At the r²SCAN level, BaY3InSi2 (space group Pm, no. 6) shows a V/N of 28.3 Å³/atom.

At the r²SCAN level, Sr2MgIn2N4 (space group Cm, no. 8) shows a magnetic moment of 0.00 Bohr magnetons per atom.

At the r²SCAN level, ZrNbFe3Ga (space group P-3m1, no. 164) shows a maximum on-site magnetic moment of 2.42 Bohr magnetons, a μ_0M_s of 0.00 T, an unsigned degree of spin polarisation at EF of 0.00 % and a min(E_non-FM) − EFM of -33 meV per magnetic atom.

At the r2SCAN+U level, Sr3Fe4O9 (321) (space group Im-3, no. 204) (remark: may be polar) shows a surface energy γ of 0.99 J/m2.

According to r2SCAN+rVV10, TiIr2O7 (space group C2/c, no. 15) has a maximum on-site magnetic moment of 0.29 Bohr magnetons, a μ_0M_s of 0.00 T, an unsigned degree of spin polarisation at EF of 0.00 % and a min(E_non-FM) − EFM of -16 meV per magnetic atom.

At the r²SCAN level, TaFe2Rh (space group P3m1, no. 156) (remark: the magnetic order is undecided) shows a maximum on-site magnetic moment of 3.20 Bohr magnetons, a μ_0M_s of 0.00 T, an unsigned degree of spin polarisation at EF of 0.00 % and a min(E_non-FM) − EFM of -2 meV per magnetic atom.

According to r²SCAN, ScRuMoO6 (space group P-421m, no. 113) has a V/N of 11.2 Å³/atom.

According to r²SCAN, lithium borocarbide (LiBC) (space group P-6m2, no. 187) has a compression modulus of 158 GPa.

According to r²SCAN, FePtSi2 (space group Pmn21, no. 31) has a V/N of 13.6 Å³/atom.

According to HSE, CaNi2O3(O2) (space group Pmmn, no. 59) has an E (HSE06) of 113 GPa, a shear modulus calculated with the HSE06 hybrid functional of 43 GPa, a bulk modulus calculated with the HSE06 hybrid functional of 105 GPa and a specific stiffness (E/ρ) of 29.2 GPa cm³/g.

According to r²SCAN, FeTe (space group P63/mmc) has a density of 7.28 g/cm3 and a D(EF) of 0.675 per eV per atom. Experimentally, FeTe (P4/nmm) has a density of 6.8 g/cm³.

At the r2SCAN+U level, CaCu3GeTc3O12 (space group R-3, no. 148) shows a V/N of 10.3 Å³/atom.

According to r²SCAN, Fe4CuAl8 (space group I4/mmm, no. 139) (spin-restricted) has a heat of formation of -0.24 eV per atom.

At the GGA-PBEsol level, Pd2NiIn (space group Fm-3m, no. 225) shows a magnetic moment of 0.00 Bohr magnetons per atom.

According to r2SCAN+rVV10, Tl2Sn2S3 (space group I213, no. 199) has a density of 5.70 g/cm3, an E_compound − E_competing phases of 112 meV/atom and a cohesion energy of 3.36 eV per atom. In experiments on Tl2Sn2S3 (monoclinic), the density is 6.55 g/cm³ (X-ray).

At the r²SCAN level, FeOsO4 (space group P2/c, no. 13) shows a maximum on-site magnetic moment of 3.69 Bohr magnetons, a μ_0M_s of 0.37 T and a min(E_non-FM) − EFM of 21 meV per magnetic atom.